Computed values

Task: estimate the Boltzmann equation in r2SCAN, with Cu's mass set to 7 result for 3R-CuRhO₂ (temperature: 300, mass of: Cu, mass: 7.0).
Answer: share of the lattice thermal conductivity that is tunnelling between modes at 300 K by the Boltzmann equation in r2SCAN, with one element's mass changed 0.0 %, share of the heat-carrying phonons' scattering that is by four-phonon collisions at 300 K by the Boltzmann equation in r2SCAN, with one element's mass changed 12 % and free path beyond which half of the heat is carried at 300 K by the Boltzmann equation in r2SCAN, with one element's mass changed 282.8 nm

Q: What does Boltzmann equation in r2SCAN, with Sn's mass set to 27 give for pyrochlore lanthanum stannate (temperature: 300, grain: 20, mass of: Sn, mass: 27.0)?
A: The share of the lattice thermal conductivity that is tunnelling between modes at 300 K by the Boltzmann equation in r2SCAN, with one element's mass changed is 11 %, the share of the heat-carrying phonons' scattering that is by four-phonon collisions at 300 K by the Boltzmann equation in r2SCAN, with one element's mass changed is 6 %, the free path beyond which half of the heat is carried at 300 K by the Boltzmann equation in r2SCAN, with one element's mass changed is 57.3 nm and the mean lattice thermal conductivity in grains of 20 nm at 300 K by the Boltzmann equation in r2SCAN, with one element's mass changed is 3.21 W/(m K).

Task: estimate the Boltzmann equation in r2SCAN, with In's mass set to 45 result for NaInS₂ (space group R3̄m) (temperature: 300, mass of: In, mass: 45.0).
Answer: share of the lattice thermal conductivity that is tunnelling between modes at 300 K by the Boltzmann equation in r2SCAN, with one element's mass changed 6 %, share of the heat-carrying phonons' scattering that is by four-phonon collisions at 300 K by the Boltzmann equation in r2SCAN, with one element's mass changed 12 % and free path beyond which half of the heat is carried at 300 K by the Boltzmann equation in r2SCAN, with one element's mass changed 7.9 nm

Task: estimate the Boltzmann equation in r2SCAN, with Y's mass set to 27 result for YAlO₃ (yttrium monoaluminate) (space group Pnma) (temperature: 300, grain: 20, mass of: Y, mass: 27.0).
Answer: share of the lattice thermal conductivity that is tunnelling between modes at 300 K by the Boltzmann equation in r2SCAN, with one element's mass changed 5 %, share of the heat-carrying phonons' scattering that is by four-phonon collisions at 300 K by the Boltzmann equation in r2SCAN, with one element's mass changed 5 %, free path beyond which half of the heat is carried at 300 K by the Boltzmann equation in r2SCAN, with one element's mass changed 41.2 nm and mean lattice thermal conductivity in grains of 20 nm at 300 K by the Boltzmann equation in r2SCAN, with one element's mass changed 6.64 W/(m K)